First-principles data

DFT (PBEsol) gives PtAg3 (space group Pm-3m) (remark: doubtful) a N(E) within ~0.4 eV of E_F of 0.307 states/eV per atom.
mBEEF predicts that Sn at the Si position (Sn(Si)) in Mg2YSi2 (space group P2/m) (1/12 substitution) has a N(E) within ~0.4 eV of E_F of 0.306 states/eV per atom.
PET-OMAD-S (machine-learned potential) gives Ti4Pd2Si3Ge (space group Amm2) a bulk modulus of 149 GPa.
DFT (r2SCAN) gives BiInMn2O6 (space group R3) a largest single-site spin moment (m_max) of 3.994 Bohr magnetons.